Calculated properties

compound  space group  system  functional  remark  principal ¹⁷O hyperfine value (smallest in size) [MHz]  principal ¹⁷O hyperfine value (middle in size) [MHz]  principal ¹⁷O hyperfine value (largest in size) [MHz]  core-polarization part of the isotropic ¹⁷O hyperfine coupling [MHz]
α-quartz silica  #154  substitutional C impurity at the O site neighboring H in an interstitial position, charge 0, spin 1/2, about C1 symmetry, nucleus: O with 2 Si at 1.61 to 1.62 Å, 2.79 Å from the atom with the most spin  HSE06 hybrid DFT  -  0.23  0.27  -10.4  2.65
m-hafnium oxide  -  substitutional S impurity at the O site, charge -1, spin 1/2, on the O site with 3 Hf at a mean 2.08 Å, about C1 symmetry, nucleus: O with 4 Hf at 2.13 to 2.27 Å, 2.14 Å from the atom with the most spin  HSE06 hybrid DFT  -  5.55  7.97  -11.7  2.85
alpha-Al2O3  R-3c  vacancy of Al, charge +2, spin 3/2, about C1 symmetry, nucleus: O with 4 Al at 1.86 to 2.06 Å, 2.29 Å from the atom with the most spin  HSE06 hybrid DFT  a lower, rearranged state exists; the state is in doubt  -2.90  -2.97  -28.4  6.94